Computed values

We ran HSE on SrCaMg2Zn2Ge4 (space group C222) (remark: doubtful: it includes the strain energy of another functional's geometry) and found that its heat of formation is -0.40 eV atom⁻¹.
We ran PET-MAD-S 1.6 (machine-learned potential) on Ru5Pt2 (space group Immm) and found that its heat of formation is 0.05 eV atom⁻¹.
When Ir5TaHf2 (space group Pbam) is calculated with r²SCAN, the heat of formation is -0.86 eV atom⁻¹.
When Al3Ga2NP4 (space group P1) is calculated with MACE-MPA-0+D3(BJ) (machine-learned potential), the heat of formation is -0.59 eV atom⁻¹.
When NbMgCa4O6 (space group C2/m) is calculated with r²SCAN, the heat of formation is -2.79 eV atom⁻¹.
We ran OFR2 on Ga2AgRhLa (space group P4/nmm) (remark: doubtful: it includes the strain energy of another functional's geometry) and found that its heat of formation is -0.62 eV atom⁻¹.
When Pd4WHf3Si4 (space group Pm) is calculated with GGA-PBEsol, the heat of formation is -0.83 eV atom⁻¹.
When Hf2MgC (space group R-3m) is calculated with GGA-PBEsol, the heat of formation is -0.53 eV atom⁻¹.